Calculated properties

Q: What does LDA on r²SCAN+rVV10 geometries give for an (110)-oriented 180° domain boundary in polar orthorhombic Zr0.75Hf0.25O2, space group Pca2_1 (with the tetragonal pattern kept and the polar layers in register, cations ordered with one Hf in each 12-atom cell) (remark: not checked against measurements; the cell's two walls differ)?
A: The domain-wall energy is 312.4 mJ/m² and the barrier for the whole wall to move one step, with oxygen staying in its cation tetrahedron is 60.1 mJ/m².

Task: estimate the r²SCAN on r²SCAN+rVV10 geometries result for w-Al0.583Ga0.417N with a 180° domain wall on (21-30) (IDB* domain wall, kink-to-kink distance 2½ cells, step carried by the kinks already present, one random site decoration over 216 sites) (remark: not checked against measurements).
Answer: domain-wall energy 326 mJ/m²